Computed values

triclinic SF8 (P-1) / r2SCAN+rVV10 / shear modulus μ: 4 GPa / E: 10 GPa
tetragonal BeLaB5 (P4mm) / r2SCAN+rVV10 / shear modulus μ: 98 GPa / E: 242 GPa
orthorhombic Rh5Si3 (Pbam) / r2SCAN / shear modulus μ: 82 GPa / E: 217 GPa
Hf7N8 (R-3m) / r2SCAN+rVV10 / shear modulus μ: 132 GPa / E: 338 GPa
Sr4Bi6O19 (I23) / r2SCAN+rVV10 / shear modulus μ: 34 GPa / E: 83 GPa
orthorhombic Fe6LaCaBa4O16 (Pmmm) / r2SCAN+U / shear modulus μ: 73 GPa / E: 187 GPa
orthorhombic Ir2La2O7 (Pnnm) / r2SCAN / shear modulus μ: 69 GPa / E: 181 GPa
trigonal Tl7Hg2 (P-3m1) / r2SCAN+rVV10 / shear modulus μ: 6 GPa / E: 18 GPa